Simulation summary

metathesis reaction PtF6 + SiH2I2 → PtF5I + SiH2FI in the gas phase | PBE0-D3(BJ)//ωB97X-D3(BJ) (remark: not checked against measurements; strong spin-orbit coupling is left out) | reaction enthalpy at 298 K: -230.3 kJ/mol
Rh(chd)(ads) + O(ads) → Rh(cyclo[CH2CHCHCHCHCH])(ads) + OH(ads) on Rh(100), chd: 1,3-cyclohexadiene | harmonic transition-state theory on r²SCAN+rVV10//rev-vdW-DF2 (remark: the same calculation in rev-vdW-DF2 missed its lab check on barriers; a bond is so stretched that an adsorbate may be little more than its pieces; a lower path, on which other bonds change too, may exist) | log10 of the backward rate constant in s⁻¹ (300 °C, per site at unit coverages): -1.6
Hf0.5Zr0.5O2:Ag (Pca2₁, 6.25% cation-site substitution, 4.69% of O sites vacant for charge balance), fully relaxed, single Hf15Zr15Ag2O61 SQS | r2SCAN (remark: not checked against measurements) | calculated band gap (counting any defect levels): 2.90 eV
amorphous In-Zn-O with In:Zn = 5:1, O atom (bonded to 4 In; 3.32 Å from the defect) at interstitial H (charge +1; as a hydroxyl; nearest metals In at 2.5 Å, In at 2.6 Å, In at 2.7 Å, In at 2.8 Å and In at 3.2 Å) | HSE06 on r²SCAN geometries (remark: such values missed their lab check; a learned potential made the glass) | quadrupole coupling C_Q of ¹⁷O: 1.46 MHz
(100) surface of β-ZrF4, ligand transfer F* + SOCl2 → Cl* + SOFCl, which hands Cl to a top Zr atom (originally bonded to 6 F), surface area of 1.54 nm² per cell | rev-vdW-DF2//r²SCAN+rVV10 (remark: r2SCAN+rVV10 missed its lab check on barriers; a higher saddle may lie on the way; a lower path may exist) | activation barrier (from the adsorbed state): 1.00 eV | transition-state energy (relative to the separated reactants): 0.23 eV | reverse barrier (from the adsorbed products): 0.22 eV | overall barrier (largest rise from any state to a later one, desorption included): 1.06 eV
HfO2(001) (monoclinic, fluorinated, bridging F: 7.6 nm⁻²), intact adsorbed BF3, surface coverage 0.95 nm⁻² | r²SCAN on r²SCAN+rVV10 geometries (remark: one of several forms of this termination; the surface is metastable, as it has a lower form) | shift of the vacuum level by the adsorbate (relative to the adsorbate-free surface): 0.46 eV
parallel bilayer of CdI2-type ZnBr2 on SnS2 with its upper layer shifted 1/6 of the cell's long diagonal from AbC CaB stacking, bottom-up stacking notation with anions in capitals, lattice-matched by strain, the AbC AbC registry lies at 1/3 | r²SCAN+rVV10 (remark: not checked against measurements) | energy relative to AbC AbC stacking: 37.89 meV per unit cell | interlayer spacing between the facing atomic planes: 3.552 Å | electrostatic potential step (vacuum above minus below): 45.6 mV
the aqueous cleavage of the Si-O bond of Si(OH)2-O in the ring Si(OH)2O(SiH2O) (a cluster model of strained SiO2) by HF2⁻ with NH4⁺, 3 further explicit waters, etchant at 1 mol/L, its parts already together, associative path | r²SCAN-D4/SMD//B3LYP-D4 (remark: this method missed its lab check) | Gibbs energy of the reactant complex relative to the separated reactants (25 °C): 4.2 kJ/mol | Gibbs energy of the first transition state relative to the separated reactants (Si-F forms and H transfer, 25 °C): 17.2 kJ/mol | Gibbs energy of the intermediate relative to the separated reactants (adduct, 25 °C): -30.9 kJ/mol | Gibbs energy of the second transition state relative to the separated reactants (Si-O breaks and H transfer, 25 °C): -33.4 kJ/mol | Gibbs energy of the product complex relative to the separated reactants (25 °C): -107.7 kJ/mol
β-Si3N4 (10-10) with surface densities of 4.5 nm⁻² for NH2 and 4.5 nm⁻² for NH, C atom (bonded to 3 H and In; C-In 2.19 Å) of intact adsorbed InMe3, surface coverage 0.76 nm⁻² | r²SCAN+rVV10 | bond length C-H: 1.09 Å | height above the adsorbate-free surface's top heavy atom: 3.3 Å
amorphous Ga-Zn-O with Ga:Zn = 1:1, O atom (neighbours Ga at 1.90 Å (which has 4 O), Zn at 1.99 Å (4 O), Zn at 2.00 Å (4 O), Zn at 2.04 Å (3 O); 3.24 Å from the defect) at an O vacancy with one H 2.5 Å away (charge 0; as H on metal; the missing O was bonded to 1 Ga and 2 Zn; the metals nearest to the vacant site are Ga at 1.6 Å, Zn at 1.7 Å, Zn at 2.3 Å, Ga at 3.2 Å and Ga at 3.4 Å) | r2SCAN (remark: not checked against measurements; a learned potential made the glass; this form is never the stable one in HSE06) | isotropic ¹⁷O hyperfine coupling: -28.7 MHz | principal ¹⁷O hyperfine value (smallest in size): -20.5 MHz | principal ¹⁷O hyperfine value (middle in size): -20.5 MHz | principal ¹⁷O hyperfine value (largest in size): -45.2 MHz
indium aluminum arsenide (InAl3As4) (P-43m), carbon at an interstitial site, chemically ordered alloy | G₀W₀@r²SCAN + r²SCAN relaxation energies (remark: a charge may not be stable; a lower state may be missing; not converged with the cell's size; not checked against measurements) | transition level above valence band (-1/-2): 2.26 eV
isolated Au adatom on Cu(110) under 3% biaxial tensile strain | PBEsol (remark: not checked against measurements) | hopping diffusion barrier in the easiest direction: 0.382 eV | hopping diffusion barrier in the second easiest direction: 1.209 eV | barrier for exchange with a surface atom: 0.417 eV
titanium(III) nitride (Fm-3m), ordered substitutional alloy with S occupying 1/8 of the N sites, neutral Ti8N7S cell of symmetry Fm-3m, in tension along [100], other stresses relaxed | r2SCAN | shortest Ti-S distance (among the unstrained crystal's neighbours, at the highest stress): 2.3 Å | longest Ti-S distance (among the unstrained crystal's neighbours, at the highest stress): 2.75 Å | shortest Ti-N distance (among the unstrained crystal's neighbours, at the highest stress): 1.94 Å | longest Ti-N distance (among the unstrained crystal's neighbours, at the highest stress): 2.50 Å
surface reaction Si2Cl6(ads) → 2 SiCl3(ads) on Si-terminated CoSi2(111) with 5.4 CH2CHCH2 per nm² coadsorbed, in-plane cell area 1.12 nm² | harmonic transition-state theory on r²SCAN+rVV10//rev-vdW-DF2 (remark: the same calculation in rev-vdW-DF2 missed its lab check on clean surfaces' barriers; the surface itself rearranges; no saddle, and the path may rise further; may be too fast, as any rise to the separated fragments isn't counted) | log10 of the forward rate constant in s⁻¹ (200 °C): -13.9 | log10 of the forward rate constant in s⁻¹ (300 °C): -8.9 | log10 of the forward rate constant in s⁻¹ (400 °C): -5.4 | log10 of the reaction probability per collision from the gas (300 °C, if the layer doesn't block it): -20.9
gas-phase dissociative electron attachment e⁻ + SiCl2(NHtBu) → SiCl2 + NHtBu⁻ | CCSD(T)//ωB97X-D3(BJ) (remark: not checked against measurements) | thermochemical threshold energy at 0 K: 1.74 eV
short-circuited TiN(111)/Pca2_1-Hf0.5Zr0.5O2(001)/TiN(111) heterostructure with each electrode terminated by its Ti plane, 8 cation planes thick, ordered alloy, rock-salt TiN strained to fit the film, abrupt single-domain model, polarization counted from cubic fluorite, with La in place of all the outermost cations and 1/2 O removed for each outermost cation at its top interface, at the top electrode | spin-polarized r²SCAN+rVV10 on geometries relaxed without spin (remark: the same calculation in r2SCAN+rVV10 missed its lab check; sensitive to spin; includes any change in the interface's bonding) | change in the electron barrier on polarization switching (pointing away from the electrode minus toward it): 0.81 eV